DFT results

W2S3Te (Imm2, no. 44) (+0.5% uniaxial strain along [100]) was studied in PET-OMat-S+D3(BJ) (machine-learned potential), where its volume equals 19.6 Å³ per atom.
Within PET-OMat-S (machine-learned potential), SnGeO4 (Cmmm, no. 65) (+1.2% uniaxial strain along [010]) is found to have a volume of 11.3 Å³ per atom.
Within PBE+D3(BJ), SnGeSi (P3m1) (-3% uniaxial strain along [11-20]) is found to have a volume of 25.6 Å³ per atom.
Hf2P (P-62m, no. 189) (+3% biaxial strain in the (0001) plane) was studied in r2SCAN, where its volume equals 18.1 Å³ per atom.